Calculated properties

compound; symmetry; system; functional; remark; orientationally averaged effective hole mass (harmonic average) [mₑ]
Sc2InGaSe6; R3; +2% biaxial strain in the (0001) plane, other dimensions held; rVV10; doubtful: the gap is so narrow that the bands may be inverted; 0.655
cubic rubidium triiodoplumbate; Pm-3m, #221; -; DFT (PBEsol); -; 0.133
calcite-type gallium orthoborate; -; (10-10) biaxial strain, ε_∥ = +3%, ε_⊥ = 0; DFT (PBEsol); doubtful; 1.353
GeSnO3; Amm2; -; DFT-LDA; -; 1.747